Calculated properties

crystal	space group	case	method	remark	result
monoclinic HfO2	P21/c	interstitial Ti	r2SCAN meta-GGA	this charge state isn't settled	titanium Bader net charge at a total defect charge of +2 1.65 e; titanium Bader net charge at a total defect charge of 0 1.18 e
clean Ru(0001)	-	reaction Ru(cymene)(chd) → C16H21Ru* + H* (by C-H scission; Ru(cymene)(chd) = (1,3-cyclohexadiene)(p-cymene)ruthenium) at a full inhibitor layer of aniline (bound by aniline → C6H6N* + ½ H2; 1.9 per nm²), less one molecule per cell,, 1.57 nm² of surface per supercell	optB88-vdW//r2SCAN+rVV10	not checked against measurements; a higher saddle may lie on the way; crowded by its periodic images	reaction barrier from the adsorbed state 0.40 eV
surface step cyclo[C(CHCH2)CHCHCHCH]* → cyclo[C(CCH2)CHCHCHCH]* + H* on the Ni-terminated δ-Ni2Si(100) surface, axes b < a < c	-	-	harmonic transition-state theory on rev-vdW-DF2	this method missed its lab check on barriers	log₁₀ of the forward rate constant kf (s⁻¹) at 200 °C 2.6; log₁₀ of the forward rate constant kf (s⁻¹) at 300 °C 4.4; log₁₀ of the forward rate constant kf (s⁻¹) at 400 °C 5.7; log10 of the reverse rate constant in s⁻¹ at 300 °C, per site at unit coverages 11.1
amorphous SiO2 with 4.1 OH per nm²	-	reaction O-H* + HfCl4 → O-HfCl3* + HCl at a full inhibitor layer of bis(dimethylamino)dimethylsilane (bound by SiMe2(NMe2)2 + H* → SiC4H12N* + C2H7N; 2.1 per nm²), 1.45 nm² cell, gas at 10 Pa	transition-state theory on optB88-vdW//r2SCAN+rVV10	not checked against measurements; one patch of a glass that a learned potential made; the slab has a lower form; with estimated vibrations	Ea for desorption of the gaseous product (Arrhenius, 250 °C) 0.37 eV; log10 of the desorption rate constant of the gaseous product in s⁻¹ at 250 °C 12.0
bare W(110)	-	reaction H2 → H* + H*, 1.13 nm² cell	optB88-vdW//r2SCAN+rVV10	not checked against measurements	reaction energy to the adsorbed products, relative to the separated reactants -1.34 eV
reaction N(CH3)2* + HI* → HN(CH3)2* + I* on Mo(110)	-	-	harmonic transition-state theory on RPBE//rev-vdW-DF2	probably too high; no saddle, as the path falls straight to the products	log10 of the forward rate constant in site⁻¹ s⁻¹ at 200 °C and unit coverages 5.3; log10 of the forward rate constant in site⁻¹ s⁻¹ at 300 °C and unit coverages 6.7; log10 of the forward rate constant in site⁻¹ s⁻¹ at 400 °C and unit coverages 7.8; log10 of the reverse rate constant in s⁻¹ at 300 °C, per site at unit coverages -8.1
(10-10) surface of fluorinated wurtzite-type ZnO, 11.9 F atoms/nm²	-	reaction Zn(NH3)* + 2 F* → Zn vacancy + ZnF2(NH3)(g) at a top Zn atom (originally bonded to 4 F and 1 O), periodic surface cell, 1.34 nm² in area	r2SCAN+rVV10	not checked against measurements; the surface is metastable, as it has a lower form	E_des of the etch product 2.93 eV
gas-phase reaction Nb(NtBu)(NEt2)3 + H2O → Nb(NtBu)(NEt2)2(OH) + HNEt2	-	-	r2SCAN-D4//PBE0-D3(BJ)	not checked against measurements	ΔH_rxn at 298 K -53.8 kJ mol⁻¹
gaseous SbPhCl2	-	name: dichloro(phenyl)antimony	B2GP-PLYP-D3(BJ)//ωB97X-D3(BJ)	not checked against measurements	VIE 9.50 eV; adiabatic ionization energy 8.94 eV; E(neutral) − E(anion) with both at the neutral equilibrium geometry 0.31 eV; adiabatic electron affinity (AEA) 1.68 eV; vertical detachment energy of the anion 3.21 eV
Si(111), with one H on each top Si atom, after replacing 7.8 H per nm² by Br	-	reaction H(surface) + 1/2 Br2(g) → Br(surface) + 1/2 H2(g), 1.15 nm² cell	RPBE//r2SCAN+rVV10	r2SCAN+rVV10 missed its lab check on metals	mean differential reaction energy over the range from zero to this coverage -0.95 eV
gaseous TeO2Cl2	-	name: dichlorodioxotellurium	ωB97M-V//ωB97X-D3(BJ)	-	O 2p character of the excess-electron orbital in the relaxed anion 48 %; Cl 3p character of the excess-electron orbital in the relaxed anion 29 %; Te 5s character of the excess-electron orbital in the relaxed anion 10 %; Te 5p character of the excess-electron orbital in the relaxed anion 9 %; excess-electron orbital RMS radius (optimised anion) 2.1 Å
gas-phase reaction GaH2(CF3) → GaH + CHF3	-	-	CCSD(T)//PBE0-D3(BJ)	not checked against measurements	ΔH_rxn at 298 K 23.5 kJ mol⁻¹
amorphous InGaZnO4 of low density (5.53 g/cm³)	-	O atom (bonded to 2 In and 1 Ga; 3.28 Å from the defect) at interstitial H (charge -1; as a hydroxyl; nearest metals In at 2.5 Å, Ga at 2.6 Å, In at 2.8 Å, In at 2.8 Å and Zn at 2.9 Å)	r2SCAN meta-GGA	such values missed their lab check; a learned potential made the glass; it may ionize in a larger cell; metals trap two of the electrons, and in HSE06 such forms are almost never as stable as charge +1	¹⁷O quadrupole coupling constant (C_Q) 5.71 MHz; asymmetry parameter of the nuclear quadrupole interaction 0.50
inward diffusion of O at the Rh(100) surface	-	the most weakly bound atom of an adsorbed layer of 10.4 O atoms/nm² (6 per cell), with the others left on the surface, from its most stable site up to 2.15 Å deep to that 2.15 to 4.3 Å deep	r2SCAN+rVV10 + harmonic transition-state theory on rescaled rev-vdW-DF2 geometries and vibrations	not checked against measurements; the layer reconstructs the surface, and other reconstructions may be lower	log₁₀ rate constant (s⁻¹) at 200 °C -14.2; log₁₀ rate constant (s⁻¹) at 300 °C -9.4; log₁₀ rate constant (s⁻¹) at 400 °C -6.1
gaseous AlC6H16NO in the saturated vapor over solid Al2(C2H6NO)2(Et)4 (C2H6NO has SMILES NCC[O-])	-	molecular crystal, space group P21/c, 2 formula units per primitive cell	rev-vdW-DF2	this method missed its lab check on differences between like compounds; melting and decomposition are ignored; this method overstates metal-organics' vapor pressures, on average over tenfold; this functional's sublimation energies depend on the pseudopotentials	mole fraction in the saturated vapor at a total pressure of 1 Torr 0.082
gas-phase dissociation AlCl(OiPr) → Al(OiPr) + Cl	-	-	PBE0-D3(BJ)//ωB97X-D3(BJ)	not checked against measurements	ΔE_diss(0 K) 3.07 eV